{"compound": "rock-salt MgO", "system": "Va(Mg)-Li(Mg) complex, charge -1, spin 1, about C2v symmetry, nucleus: Mg with 6 O at 2.03 to 2.15 Å, 2.1 Å from the atom with the most spin, mean of 2 alike", "method": "hybrid DFT (HSE06)", "remark": "the isotropic part lacks core polarization", "smallest-magnitude principal value of the ²⁵Mg hyperfine tensor [MHz]": 0.98, "intermediate-magnitude principal value of the ²⁵Mg hyperfine tensor [MHz]": 1.40, "largest-magnitude principal value of the ²⁵Mg hyperfine tensor [MHz]": 1.42}